Within r2SCAN+rVV10, a supported Ru_3 cluster on (2×1) Si(100) with a non-alternating NH2/H termination (one of each per dimer, NH2 on one side of the row only) (lowest energy found, reactions with the surface allowed) (remark: this method missed its lab check; may include a change of the surface itself; an atom lies within the surface; it reacts with the surface, and a lower structure may well be missing) is found to have a binding energy per atom against isolated adatoms (positive if bound) of 0.48 eV, an energy per atom relative to the bulk metal of 1.17 eV and a binding energy per atom against free atoms (positive if bound) of 5.50 eV.
Within HSE06+D3(BJ)//r2SCAN+rVV10, a 6-atom Ir cluster on bare α-Al2O3(0001) (lowest form found, unreacted with the surface) (remark: the same calculation in r2SCAN+rVV10 missed its lab check; the flat form isn't level) is found to have a binding energy per atom against isolated adatoms (positive if bound) of 2.50 eV, a binding energy per atom against free atoms (positive if bound) of 4.54 eV and an energy to split into adsorbed clusters of 4 and 2 atoms of 3.74 eV.